DFT results

According to PET-MAD-S 1.6 (machine-learned potential), the (100) surface plane of CsAuH3 (space group I4/mmm, #139) (12.5 Å film) has a specific surface energy of 0.20 J/m².
According to WC, the (010) surface of SnTaNbO6 (space group Cm) (7.7 Å film) (remark: doubtful: it includes the strain energy of another functional's geometry) has a specific surface energy of 0.52 J/m².